formula  space group  case  method  remark  result
Cu2Ga2Te3Se  C2  -  perturbation theory (r2SCAN)  -  optical dielectric constant (AMSET input) 11.2
SnBi2Sb2  R-3m  (01-15) surface  r2SCAN+rVV10  -  E$_{surf}$ 0.43 J/m²
NaGdTi2O6  Cmc21  -  DFT (r2SCAN)  -  E$_{form}$ -3.28 eV atom⁻¹
PtSe  P4$_2$/mmc  -  r2SCAN with spin-orbit coupling  -  E$_{inv}$ (r2SCAN, negative for inverted bands) 0.31 eV
AuSi2AsP2  Cmc21  -  HSEsol  without LO-TO splitting  highest-frequency Γ mode without LO–TO splitting 521 cm-1
CsClF$_2$  R$\bar{3}$m  wavelength: 193  HSE06 with independent particles, at long wavelengths  -  n(0) (HSE06, IPA) 1.64; zero-frequency IPA birefringence from the HSE06 band structure 0.376
trigonal DyCu2BS4  P3121  temperature: 300  DFT (r2SCAN)  -  lattice thermal conductivity κ$_L$ in the c direction at 300 K from the phonon BTE with the r2SCAN functional 0.74 W m⁻¹ K⁻¹
Zr$_3$NbN$_2$ (102)  Amm2  -  DFT (PBEsol)  -  E$_{surf}$ 2.28 J/m²